Crystal & Space group & Case & Theory & Remark & Result \\
\hline
ordered Hf$_{2.5}$Zr$_{0.5}$Rh$_2$Cu & I4/mmm, No. 139 & - & LDA & doubtful: it includes the strain energy of another functional's geometry & energy of mixing from Hf3Rh2Cu and Zr3Rh2Cu in the P4/mmm structure 6.893 meV/atom \\
ordered Ti$_{0.5}$Zr$_{0.5}$Ni & Amm2, No. 38 & cell parameters taken from ScZrNi$_2$ & revTPSS & - & density of states within about 0.2 eV of the Fermi level 0.984 states/eV per atom; mean Fermi velocity 2.427 10⁵ m/s \\